{"compound": "K2CrO4", "space_group": "Pnma", "method": "r²SCAN0", "remark": "the highest polar mode's", "transverse optical phonon frequency at the Γ point [cm-1]": 1021}
{"compound": "rock-salt RbBr", "method": "MS2", "transverse optical phonon frequency at the Γ point [cm-1]": 84.7, "measured": "zone-centre TO phonon = 88 cm⁻¹ (infrared reflectivity oscillator fit)"}
{"compound": "YVO4", "space_group": "I41/amd", "method": "BLYP", "remark": "the highest polar mode's", "transverse optical phonon frequency at the Γ point [cm-1]": 772}
{"compound": "zinc-blende BP", "space_group": "F-43m", "method": "B3LYP", "transverse optical phonon frequency at the Γ point [cm-1]": 820, "measured": "zone-centre TO phonon = 101.7 meV, or 820.3 cm⁻¹ (zincblende, 300 K)"}
{"compound": "rock-salt NaI", "method": "vdW-DF2", "transverse optical phonon frequency at the Γ point [cm-1]": 104, "measured": "zone-centre TO phonon = 116 cm⁻¹ (NaCl type, infrared absorption)"}
{"compound": "monoclinic GaTe", "space_group": "C2/m", "method": "r²SCAN+rVV10", "remark": "the highest polar mode's", "transverse optical phonon frequency at the Γ point [cm-1]": 277}
{"compound": "rock-salt LiBr", "space_group": "Fm-3m", "method": "BEEF-vdW", "transverse optical phonon frequency at the Γ point [cm-1]": 141, "measured": "zone-centre TO phonon = 170.9 cm⁻¹ (300 K)"}
{"compound": "chalcostibite CuSbS2", "method": "PBE+D3", "remark": "the highest polar mode's", "transverse optical phonon frequency at the Γ point [cm-1]": 347}
{"compound": "cubic CoO", "space_group": "Fm-3m", "method": "r²SCAN+D3", "remark": "D3 may have made this false", "transverse optical phonon frequency at the Γ point [cm-1]": 335, "measured": "zone-centre TO phonon = 349 cm⁻¹ (infrared)"}
{"compound": "InTe", "space_group": "Fm-3m", "method": "revTPSS", "transverse optical phonon frequency at the Γ point [cm-1]": 88.1}
{"compound": "CdTe", "method": "optB86b-vdW", "transverse optical phonon frequency at the Γ point [cm-1]": 137, "measured": "zone-centre TO phonon = 142.17 cm⁻¹ (bulk reference, fitted line centre, Raman)"}
{"compound": "kyawthuite (BiSbO4)", "method": "B3LYP", "remark": "the highest polar mode's", "transverse optical phonon frequency at the Γ point [cm-1]": 686}
{"compound": "YbTe", "space_group": "Fm-3m", "method": "PET-OMat, harmonic, on a structure that the potential relaxed and DFT didn't", "transverse optical phonon frequency at the Γ point [cm-1]": 146, "measured": "zone-centre TO phonon = 98 cm⁻¹ (IR)"}
{"compound": "Ruddlesden-Popper Sr2TiO4", "space_group": "I4/mmm", "method": "DFT-LDA", "remark": "the highest polar mode's", "transverse optical phonon frequency at the Γ point [cm-1]": 574}
{"compound": "portlandite Ca(OH)2", "method": "GGA-PBEsol", "remark": "the highest polar mode's", "transverse optical phonon frequency at the Γ point [cm-1]": 3660}
{"compound": "B1 SrO", "method": "HSE", "transverse optical phonon frequency at the Γ point [cm-1]": 207, "measured": "zone-centre TO phonon = 227 cm⁻¹"}
{"compound": "olivine-type LiNiPO4", "method": "B3LYP", "remark": "the highest polar mode's", "transverse optical phonon frequency at the Γ point [cm-1]": 1135}
{"compound": "CsCl-type CsI", "space_group": "Pm-3m", "method": "vdW-DF3-opt2", "transverse optical phonon frequency at the Γ point [cm-1]": 65.1, "measured": "zone-centre TO phonon = 61.5 cm⁻¹ (CsCl type)"}
{"compound": "InSb", "method": "PBE0", "transverse optical phonon frequency at the Γ point [cm-1]": 179, "measured": "zone-centre TO phonon = 179 cm⁻¹ (single crystal, 298 K, substrate, Raman scattering)"}
{"compound": "KTaO3", "space_group": "Pm-3m", "method": "MS2", "remark": "the highest polar mode's", "transverse optical phonon frequency at the Γ point [cm-1]": 530}
{"compound": "zinc-blende GaN", "space_group": "F-43m", "method": "vdW-DF3-opt2", "transverse optical phonon frequency at the Γ point [cm-1]": 529, "measured": "zone-centre TO phonon = 553 cm⁻¹ (3C, zero-pressure value of linear fit, Raman under pressure)"}
{"compound": "galena (PbS)", "method": "vdW-DF3-opt2", "transverse optical phonon frequency at the Γ point [cm-1]": 69.2, "measured": "zone-centre TO phonon = 67 cm⁻¹ (NaCl type, 77 K)"}
{"compound": "Cr2O3", "space_group": "R-3c", "method": "PBEsol+U, on the crystal relaxed again in that, with a U of 2.8 eV on Cr", "remark": "the highest polar mode's", "transverse optical phonon frequency at the Γ point [cm-1]": 609}
{"compound": "fluorite-type BaF2", "method": "GGA-PBEsol", "transverse optical phonon frequency at the Γ point [cm-1]": 180, "measured": "zone-centre TO phonon = 184 cm⁻¹ (fluorite, F1u mode, infrared)"}